At the HSE06+D3(BJ) level, C6Br4O6Ru2 (space group C2/m) (at 2 GPa) (remark: without LO-TO splitting) shows a highest-frequency Γ mode without LO–TO splitting of 2249 1/cm.

At the DFT (PBEsol) level, RuRh2Ag (space group P3m1) (remark: without LO-TO splitting) shows a highest-frequency Γ mode without LO–TO splitting of 260 1/cm.

According to PET-OMAD-S+D3(BJ) (machine-learned potential), In2Al5Sb4As3 (space group R3m) (external pressure of 3 GPa) (remark: without LO-TO splitting) has a highest-frequency Γ mode without LO–TO splitting of 383 1/cm.

According to MACE-MPA-0 (machine-learned potential), FeMn (space group Pm-3m) (remark: without LO-TO splitting) has a highest-frequency Γ mode without LO–TO splitting of 182 1/cm.

According to r2SCAN meta-GGA, Sc4InAl3N8 (space group R3m) (remark: without LO-TO splitting) has a highest-frequency Γ mode without LO–TO splitting of 742 1/cm.

According to PET-OMat-S (machine-learned potential), Ni3Pb (space group Pm-3m) (remark: without LO-TO splitting) has a highest-frequency Γ mode without LO–TO splitting of 220 1/cm.

At the r2SCAN meta-GGA level, Na3HF2 (space group Immm) (+0.8% uniaxial strain parallel to [001]) (remark: without LO-TO splitting) shows a highest-frequency Γ mode without LO–TO splitting of 844 1/cm.

According to SevenNet-l3i5+D3(BJ) (machine-learned potential), Hf2PtSe3STe2 (space group Cm) ((001)-plane biaxial strain: +2%) (remark: without LO-TO splitting) has a highest-frequency Γ mode without LO–TO splitting of 296 1/cm.

According to HSE06 hybrid DFT, TiCr2 (space group Fd-3m) (+3% biaxial strain in the (001) plane, other dimensions held) (remark: without LO-TO splitting) has a highest-frequency Γ mode without LO–TO splitting of 357 1/cm.

At the r2SCAN meta-GGA level, PbSnSSe (space group R3m) ((0001)-plane biaxial strain: +0.8%) (remark: without LO-TO splitting) shows a highest-frequency Γ mode without LO–TO splitting of 225 1/cm.

At the r2SCAN meta-GGA level, BeZn4SeTe4 (space group Imm2) (under biaxial strain of +1.5% in the (100) plane, other dimensions fixed) (remark: without LO-TO splitting) shows a highest-frequency Γ mode without LO–TO splitting of 451 1/cm.

At the DFT-LDA level, Ge2TeSe4S2 (space group C2) (remark: without LO-TO splitting) shows a highest-frequency Γ mode without LO–TO splitting of 315 1/cm.

At the SevenNet-l3i5 (machine-learned potential) level, LaLuAg2Cu2Zn6 (space group Imm2) (remark: without LO-TO splitting) shows a highest-frequency Γ mode without LO–TO splitting of 226 1/cm.

At the r2SCAN meta-GGA level, Sr2TiO3F2 (space group P4/nmm) (remark: without LO-TO splitting) shows a highest-frequency Γ mode without LO–TO splitting of 894 1/cm.

At the HSE06 hybrid DFT level, Zr5Ga (space group P4/mmm) (remark: without LO-TO splitting) shows a highest-frequency Γ mode without LO–TO splitting of 197 1/cm.

According to HSE06 hybrid DFT, FeAuF6 (space group R-3) ((10-10)-plane biaxial strain: -1.6%) (remark: without LO-TO splitting) has a highest-frequency Γ mode without LO–TO splitting of 592 1/cm.